DFT results

crystal & symmetry & system & theory & remark & lowest zone-center optical phonon frequency (negative if imaginary) [cm-1] \\
\hline
Sc3CuO6 & P-1, triclinic & (010) in-plane biaxial strain of +1.5% & DFT-PBEsol & - & 149.4 \\
Hf4CoAl & I422 & - & DFT-r2SCAN & - & -51.80 \\
ZrPt2Cu & I4/mmm, tetragonal & - & DFT-PBEsol & - & 117.3 \\
Ta4Cr3 & I4/mmm & - & MACE-MPA-0 (machine-learned potential) & - & 58.76 \\
L21 ScCu2In & - & (001) biaxial strain, ε_∥ = +2%, ε_⊥ = 0 & DFT-HSE06 & - & 106.2 \\
Sn2PbSi & P-6m2, hexagonal & - & SevenNet-l3i5 (machine-learned potential) & doubtful: it relaxed to a cell whose proportions differ from the given one's by over 8% & 17.98 \\
K2CdZnF6 & Fm-3m & - & DFT-r2SCAN & - & -69.07 \\
HgS & R3m, rhombohedral & - & PET-MAD-S 1.6 (machine-learned potential) & - & 19.28 \\